Computed values

compound, symmetry, case, theory, remark, result
L10 ZnPt, -, same cell size and shape as FePt, DFT (PBE), -, mean nearest-neighbour (NN) spacing 2.695 Å; Zn-site bond length averaged over the 12 nearest neighbours 2.705 Å
Ba2CdB6O12, R-3, on the lattice of Ba2CoB6O12, DFT (PBEsol), -, mean nearest-neighbour (NN) spacing 1.523 Å; Cd-site bond length averaged over the 6 nearest neighbours 2.267 Å
Cd3Be3S5Se, P3m1, "+2% [0001] uniaxial strain, lateral dimensions fixed", DFT (r2SCAN), -, mean nearest-neighbour (NN) spacing 2.263 Å; min. Be–1NN distance 2.079 Å; maximum first-shell Be–neighbour separation r_max 2.322 Å
delta-MoN, P6_3mc, "-1.5% biaxial strain parallel to (0001), zero out-of-plane strain", DFT (PBE), -, mean nearest-neighbour (NN) spacing 2.135 Å; min. N–1NN distance 2.119 Å; maximum first-shell N–neighbour separation r_max 2.207 Å
Ag2AuCl3, P-3m1, on the lattice of Ag2AuBr3, DFT (PBEsol), -, mean nearest-neighbour (NN) spacing 2.829 Å; Cl-site bond length averaged over the 6 nearest neighbours 2.835 Å
Ti2Ru3RhAl2, P4/mmm, "+2% biaxial strain parallel to (001), zero out-of-plane strain", DFT (r2SCAN), -, mean nearest-neighbour (NN) spacing 2.620 Å; min. Al–1NN distance 2.607 Å; maximum first-shell Al–neighbour separation r_max 3.106 Å
MnOsPtGa, R3m, "+4.5% uniaxial strain along [0001], other dimensions held", DFT (PBE), -, mean nearest-neighbour (NN) spacing 2.656 Å; min. Os–1NN distance 2.651 Å; maximum first-shell Os–neighbour separation r_max 2.805 Å
InGaAs2, P-4m2, same cell size and shape as InGaSb2, DFT (r2SCAN), -, mean nearest-neighbour (NN) spacing 2.721 Å; As-site bond length averaged over the 4 nearest neighbours 2.751 Å
Sr2TiNbO6, P4/mmm, "+3% biaxial strain parallel to (001), zero out-of-plane strain", DFT (PBE), -, mean nearest-neighbour (NN) spacing 2.183 Å; min. Nb–1NN distance 2.006 Å; maximum first-shell Nb–neighbour separation r_max 2.064 Å
MoSTe, P3m1, "+2% biaxial strain parallel to (0001), zero out-of-plane strain", rVV10, -, mean nearest-neighbour (NN) spacing 2.599 Å; min. Mo–1NN distance 2.476 Å; maximum first-shell Mo–neighbour separation r_max 2.765 Å
V5O12, C2, same cell size and shape as Nb5O12, DFT (PBE), -, mean nearest-neighbour (NN) spacing 1.705 Å; average distance from the V site to the atoms in its nearest-neighbour shell 1.898 Å
AgFeNiAl, F-43m, same cell size and shape as RuFeNiAl, DFT (PBE), -, mean nearest-neighbour (NN) spacing 2.550 Å; Ag-site bond length averaged over the 8 nearest neighbours 2.550 Å
LiLaBi2O7, I-4m2, +1.8% [100]/[001] shear strain, DFT (LDA), -, mean nearest-neighbour (NN) spacing 2.116 Å; min. La–1NN distance 2.578 Å; maximum first-shell La–neighbour separation r_max 2.858 Å
ReMoO6, -, nanosheet, DFT (PBE), -, mean nearest-neighbour (NN) spacing 1.812 Å; thickness t measured between outermost atomic centres 6.318 Å; unit-cell edge length a 3.760 Å; b 3.783 Å; Re-site bond length averaged over the 5 nearest neighbours 1.870 Å
MoS2, -, "sheet, -1.5% uniaxial strain along a shortest lattice vector", DFT (PBE), -, mean nearest-neighbour (NN) spacing 2.405 Å; thickness t measured between outermost atomic centres 3.139 Å; min. Mo–1NN distance 2.405 Å; maximum first-shell Mo–neighbour separation r_max 2.418 Å; in-plane lateral strain 0.361 %
TaVSe2, R-3m, same cell size and shape as TaVS2, DFT (PBEsol), -, mean nearest-neighbour (NN) spacing 2.462 Å; Se-site bond length averaged over the 6 nearest neighbours 2.499 Å
cattierite (CoS2), -, moments aligned ferromagnetically, DFT (PBEsol), doubtful, mean nearest-neighbour (NN) spacing 2.206 Å
Hf3ZrSe8, P2/m, "+1.5% biaxial strain parallel to (100), zero out-of-plane strain", PBE+D3(BJ), -, mean nearest-neighbour (NN) spacing 2.682 Å; min. Se–1NN distance 2.680 Å; maximum first-shell Se–neighbour separation r_max 2.697 Å
GaAlO3, R3c, "+2.4% [0001] uniaxial strain, lateral dimensions fixed", DFT (PBEsol), -, mean nearest-neighbour (NN) spacing 1.898 Å; min. Al–1NN distance 1.891 Å; maximum first-shell Al–neighbour separation r_max 1.988 Å
Cs3Rb, Fm-3m, "+2% biaxial strain parallel to (111), zero out-of-plane strain", DFT (PBEsol), -, mean nearest-neighbour (NN) spacing 5.089 Å; min. Cs–1NN distance 5.087 Å; maximum first-shell Cs–neighbour separation r_max 5.184 Å
Pb2TiSnO6, Amm2, +3.6% shear strain between [010] and [001], DFT (PBEsol), "doubtful: the cells may differ in a second way, such as a distortion that only some of them made, so their differences needn't come from the stated change", mean nearest-neighbour (NN) spacing 2.047 Å; min. O–1NN distance 1.800 Å; maximum first-shell O–neighbour separation r_max 2.280 Å
EuIn2Si2, P4mm, same cell size and shape as CaIn2Si2, DFT (PBEsol), -, mean nearest-neighbour (NN) spacing 2.789 Å; Eu-site bond length averaged over the 9 nearest neighbours 3.235 Å
AgAlO2, Pna2_1, "+2.4% biaxial strain parallel to (010), zero out-of-plane strain", DFT (PBEsol), -, mean nearest-neighbour (NN) spacing 1.921 Å; min. Ag–1NN distance 2.336 Å; maximum first-shell Ag–neighbour separation r_max 2.535 Å
RuOCl2, -, "sheet, -1% biaxial strain in its plane", DFT (PBE), -, mean nearest-neighbour (NN) spacing 2.110 Å; thickness t measured between outermost atomic centres 3.259 Å; min. Cl–1NN distance 2.403 Å; maximum first-shell Cl–neighbour separation r_max 2.403 Å
Sc2In3AlN6, Pm, "+2% [100] uniaxial strain, lateral dimensions fixed", DFT (r2SCAN), -, mean nearest-neighbour (NN) spacing 2.230 Å; min. N–1NN distance 2.150 Å; maximum first-shell N–neighbour separation r_max 2.401 Å
NiCuAl, F-43m, same cell size and shape as PtCuAl, DFT (PBEsol), -, mean nearest-neighbour (NN) spacing 2.464 Å; Ni-site bond length averaged over the 4 nearest neighbours 2.464 Å
CaAgCoAs2, I-4m2, "-2.25% biaxial strain parallel to (110), zero out-of-plane strain", DFT (PBEsol), not the ground state, mean nearest-neighbour (NN) spacing 2.583 Å; min. As–1NN distance 2.450 Å; maximum first-shell As–neighbour separation r_max 2.476 Å
SnGe, I-4m2, "+1% biaxial strain in the (110) plane, other dimensions held", DFT (PBE), -, mean nearest-neighbour (NN) spacing 2.898 Å; min. Ge–1NN distance 2.898 Å; maximum first-shell Ge–neighbour separation r_max 3.112 Å
B3N2P, Imm2, "+1.6% [100] uniaxial strain, lateral dimensions fixed", DFT (r2SCAN), -, mean nearest-neighbour (NN) spacing 1.644 Å; min. N–1NN distance 1.593 Å; maximum first-shell N–neighbour separation r_max 1.688 Å
Pt3PdSi4, Pm, +2.4% [001]/[100] shear strain, DFT (PBEsol), -, mean nearest-neighbour (NN) spacing 2.424 Å; min. Si–1NN distance 2.394 Å; maximum first-shell Si–neighbour separation r_max 2.851 Å
In2CrO6, P-31m, "+3% uniaxial strain along [0001], other dimensions held", DFT (PBEsol), -, mean nearest-neighbour (NN) spacing 1.925 Å; min. O–1NN distance 1.852 Å; maximum first-shell O–neighbour separation r_max 1.852 Å
MgZn2O3, Cm, "+1.6% biaxial strain in the (001) plane, other dimensions held", DFT (LDA), -, mean nearest-neighbour (NN) spacing 1.971 Å; min. O–1NN distance 1.960 Å; maximum first-shell O–neighbour separation r_max 1.987 Å